Within r2SCAN meta-GGA, Li13Cr3Mn2Si10HF10 (001) in P4/mmm (spin-restricted) is found to have a γ_surf of 0.27 J m-2. Os4AlSi3 (111) in P4/mmm was studied in DFT (PBEsol), where its γ_surf equals 2.54 J m-2. TlNbI3Br2Cl in P1 was studied in G0W0@r2SCAN (with r2SCAN's spin-orbit coupling added), where its theoretical lowest direct G₀W₀ quasiparticle gap including SOC equals 1.93 eV and its theoretical energy of the minimum direct gap above E_g in G₀W₀ with SO coupling equals 0.00 eV. Na3TaO4 in P2/c (gap: G0W0) was studied in derived from the Bethe-Salpeter equation (on r2SCAN's bands, from G0W0's gap), with any spin-orbit correction, where its lowest bright exciton energy (incl. any SOC shift) equals 5.66 eV. Within r2SCAN meta-GGA, Cs2KGaOS2 in P21/c is found to have a magnetization M of 0.00 μ_B/atom. In the lab, SnO2 (P42/mnm) shows a size of the birefringence of 0.097 (cassiterite (rutile), at 589 nm) and a refractive index of 2.006 (rutile). tetragonal rutile SnO2 was studied in r2SCAN, of the electrons alone, at long wavelengths, where its refractive index anisotropy (Δn) equals 0.086 and its refr. index equals 2.029. Within r2SCAN meta-GGA, LaAlN2 in P3121 (remark: without LO-TO splitting) is found to have a highest phonon wavenumber at q = 0 (without LO–TO splitting) of 828 cm^-1. NaCuSeF in P4/nmm was studied in r2SCAN+rVV10, where its minimum plasma energy over polarizations equals 0.48 eV, its median-to-maximum ratio of the plasma frequencies along the three principal axes equals 1, its flat-surface solar absorptance equals 68 %, its T_vis (daylight, 10 nm thick film) equals 63 %, its plasmonic quality factor −ε_1/ε_2 at 1064 nm equals 0.57 and its reflectance (1064 nm) equals 59 %.